Compound	Space group	Theory	Result	measured
La₂NiInO₆	P1̄, #2	r²SCAN+U	crystallographic density Dx 7.09 g/cm3	-
CaCo₂Ge₂	I4/mmm, #139	DFT-r2SCAN	crystallographic density Dx 6.32 g/cm3; decomposition energy ΔEd (compound minus competing phases) -54 meV per atom; cohesive energy Ec 4.26 eV/atom; density of states at the Fermi level 0.33 per eV per atom	-
Fe₄Ta₂O₉	C2, #5	DFT-r2SCAN	crystallographic density Dx 7.30 g/cm3; decomposition energy ΔEd (compound minus competing phases) 86 meV per atom; cohesive energy Ec 6.14 eV/atom	-
Sr2AgFeO6	I4/m	r²SCAN+U	crystallographic density Dx 5.91 g/cm3; decomposition energy ΔEd (compound minus competing phases) 114 meV per atom; density of states at the Fermi level 0.22 per eV per atom	-
NaAgTe	Pnma, #62	DFT-r2SCAN	crystallographic density Dx 5.67 g/cm3; decomposition energy ΔEd (compound minus competing phases) -29 meV per atom; cohesive energy Ec 2.73 eV/atom	-
KHgScTe₃	R3m, #160	r²SCAN+rVV10	crystallographic density Dx 5.59 g/cm3; decomposition energy ΔEd (compound minus competing phases) 36 meV per atom; cohesive energy Ec 3.24 eV/atom	-
CsClO₄	P4₂/nmc, #137	DFT-r2SCAN	crystallographic density Dx 3.20 g/cm3; decomposition energy ΔEd (compound minus competing phases) 20 meV per atom; cohesive energy Ec 2.97 eV/atom	CsClO4 (H0_2, Pnma): density 3.327 g/cm³
MnCr₂O₅	C2/c, #15	r²SCAN+U	crystallographic density Dx 5.07 g/cm3; decomposition energy ΔEd (compound minus competing phases) 35 meV per atom	-
CsZnP	P6₃/mmc, #194	r²SCAN+rVV10	crystallographic density Dx 4.58 g/cm3; cohesive energy Ec 2.55 eV/atom	-
CaTiO₃	R3̄c, #167	DFT-r2SCAN	crystallographic density Dx 4.03 g/cm3; decomposition energy ΔEd (compound minus competing phases) 14 meV per atom; cohesive energy Ec 6.48 eV/atom	CaTiO3 (Pnma): density 4.1 g/cm³ (293 K)
CaAl₄	I4/mmm, #139	DFT-r2SCAN	crystallographic density Dx 2.34 g/cm3; decomposition energy ΔEd (compound minus competing phases) 1 meV per atom; cohesive energy Ec 3.51 eV/atom; density of states at the Fermi level 0.28 per eV per atom	CaAl4 (phase not stated): density 2.33 g/cm³ (X-ray density)
KPt₃IrO₈	R3̄m, #166	DFT-r2SCAN	crystallographic density Dx 7.37 g/cm3; decomposition energy ΔEd (compound minus competing phases) 24 meV per atom; cohesive energy Ec 4.49 eV/atom	-